Crystal	Space group	System	Functional	Remark	Result
Sc-Zn-Ga compound Sc3ZnGa2	P4/mmm	-	r2SCAN	-	modulus of rigidity 48.0 GPa; E-modulus 121 GPa; lateral contraction ratio ν 0.26; density 5.07 g/cm3; bulk modulus 84.5 GPa; universal anisotropy index A^U 2.1
C10H14AuF3N5O2P	P-1	-	r2SCAN+rVV10	-	average QTAIM atomic volume of F 15.5 Å^3
CaPdO3 (calcium palladium oxide)	P6322	-	r2SCAN	-	principal component of the electric field gradient at the calcium site -1.17 ×10²¹ V/m²; electric field gradient asymmetry η at the calcium nucleus 0.00; magnitude of e²qQ/h at the Ca site 1.16 MHz; Ca NQR frequency ν_NQR (highest line) 0.248 MHz; principal component of the electric field gradient at the oxygen site -14.0 ×10²¹ V/m²; electric field gradient asymmetry η at the oxygen nucleus 0.06
Sr2Rh4ZnAs3 (strontium rhodium zinc arsenide)	P-4m2	-	r2SCAN	-	absorption cross section per unit volume of a small sphere in water from 400 to 700 nm 22 μm²/μm³; absorption cross section per unit volume of a small sphere in water from 700 to 1350 nm 5.8 μm²/μm³
Ti-V-Al compound TiVAl	C2/m	-	r2SCAN	-	C11 189 GPa; C12 105 GPa; C13 72.6 GPa; C22 244 GPa; C23 20.5 GPa; C33 256 GPa
Zr2Te (zirconium telluride)	C2/m	-	r2SCAN	-	nearest-neighbour Zr–Zr distance 2.90 angstrom; Zr–Te nearest-neighbor distance 2.96 angstrom
ordered IrGa0.5Al0.5	P4/mmm	iridium-193 Mössbauer spectra	r2SCAN	-	Ir Mössbauer isomer shift with respect to iridium metal -0.91 mm/s
(C4H4N2)(C4H4O4)	P-1	-	r2SCAN+rVV10	-	H–O nearest-neighbor distance 1.03 angstrom; C–H nearest-neighbor distance 1.08 angstrom; C–O nearest-neighbor distance 1.22 angstrom; C–N nearest-neighbor distance 1.33 angstrom
PdCrTe6 (palladium chromium telluride)	P-1	-	r2SCAN+rVV10	-	calculated E_gap 0.00 eV
BaMnPtO6	P312	-	r2SCAN	-	5p orbital population per Ba atom (occupied states) 5.9; occupied Ba 5p band centre relative to the VBM -10.73 eV; 3d orbital population per Mn atom (occupied states) 4.8; occupied Mn 3d band centre relative to the VBM -3.39 eV; 5d orbital population per Pt atom (occupied states) 7.1; occupied Pt 5d band centre relative to the VBM -4.88 eV
Ag4SF2	P2/m	-	r2SCAN	-	principal component of the electric field gradient at the sulfur site -12.4 ×10²¹ V/m²; electric field gradient asymmetry η at the sulfur nucleus 0.59; magnitude of e²qQ/h at the S site 20.8 MHz; S NQR frequency ν_NQR (highest line) 11.0 MHz; principal component of the electric field gradient at the fluorine site 3.29 ×10²¹ V/m²; electric field gradient asymmetry η at the fluorine nucleus 0.38
C2H18N18	P-1	-	r2SCAN+rVV10	-	2p orbital population per C atom (occupied states) 2.1; occupied C 2p band centre relative to the VBM -5.81 eV; 1s orbital population per H atom (occupied states) 0.5; occupied H 1s band centre relative to the VBM -6.32 eV; 2p orbital population per N atom (occupied states) 3.5; occupied N 2p band centre relative to the VBM -4.31 eV
ZrGaSi	Cmcm	-	r2SCAN	-	4d orbital population per Zr atom (occupied states) 3.3; occupied Zr 4d band centre relative to EF -2.29 eV; 4s orbital population per Ga atom (occupied states) 1.1; occupied Ga 4s band centre relative to EF -6.06 eV; 4p orbital population per Ga atom (occupied states) 2.1; occupied Ga 4p band centre relative to EF -2.98 eV
V-Ni-Rh compound VNi5Rh2	Pbam	-	r2SCAN	-	V–Rh nearest-neighbor distance 2.49 angstrom; nearest-neighbour Ni–Ni distance 2.50 angstrom
Ti2Sb (titanium antimonide)	P4/nmm	-	r2SCAN	-	Ti–Sb nearest-neighbor distance 2.80 angstrom; nearest-neighbour Ti–Ti distance 2.80 angstrom
Zr-Co-Zn compound Zr4Co2Zn5	P2/m	-	r2SCAN	metallic, and in good metals electrons carry most of the heat	bulk-to-shear modulus ratio 2.78; longitudinal sound velocity vL 4.66 km/s; shear wave velocity 2.30 km/s; Debye-averaged speed of sound 2.58 km/s; Debye temperature 298 K; minimum lattice thermal conductivity κ_min 0.78 W m-1 K-1
Y-Au-Al compound Y3Au2Al7	R-3m	-	r2SCAN	-	⟨ε2^inter⟩ (800–2500 nm) 31
Ti-Nb compound TiNb3	Fm-3m	-	r2SCAN	-	Curie temp. 170 K; magnetic transition temperature (MFA) 204 K; Curie-Weiss temperature θCW 202 K; spin-wave bandwidth 320 meV
EuZn2P2 (europium zinc phosphide)	P-3m1	-	r2SCAN	-	magnitude of e²qQ/h at the Zn site 3.01 MHz; Zn NQR frequency ν_NQR (highest line) 0.903 MHz; principal component of the electric field gradient at the phosphorus site -1.18 ×10²¹ V/m²; electric field gradient asymmetry η at the phosphorus nucleus 0.00
Sr-Au-Ga compound Sr2Au7Ga2	C2/m	-	r2SCAN	-	density of states at the Fermi energy 0.38 per eV per atom
Sn4SbP2	R-3m	-	r2SCAN+rVV10	metallic, and in good metals electrons carry most of the heat	bulk-to-shear modulus ratio 1.65; longitudinal sound velocity vL 4.02 km/s; shear wave velocity 2.33 km/s; Debye-averaged speed of sound 2.58 km/s; Debye temperature 263 K; minimum lattice thermal conductivity κ_min 0.57 W m-1 K-1
SrFeZnP	P4/nmm	-	r2SCAN+rVV10	-	density of states at the Fermi energy 0.48 per eV per atom
La2Ni4BiAs3 (lanthanum nickel bismuth arsenide)	P-4m2	-	r2SCAN	-	⟨q_Bader⟩(La) 1.54 e; ⟨q_Bader⟩(Ni) -0.21 e; ⟨q_Bader⟩(Bi) -0.02 e; ⟨q_Bader⟩(As) -0.75 e
Fr2NbOF5	I4mm	-	r2SCAN	-	conduction-band effective mass 36.00 m_e